Computed values

r²SCAN gives orthorhombic Lu$_{3}$ScIn$_{2}$F$_{14}$ (Imm2) an average nearest-neighbor distance around Lu (CN = 7) of 2.184 Å.